We ran DFT-r2SCAN on NiPS (P21/c) (remark: metallic, and in good metals electrons carry most of the heat) and found that its B/G ratio is 3.18, its longitudinal wave speed cL is 5.59 km s⁻¹, its transverse elastic wave velocity vt is 2.63 km s⁻¹, its average elastic wave velocity vm is 2.96 km s⁻¹, its Debye temperature is 351 K and its κL,min is 0.96 W m⁻¹ K⁻¹.
When CaMn(BO3)2 (No. 148) is calculated with DFT-HSE06, the calculated band gap is 3.79 eV.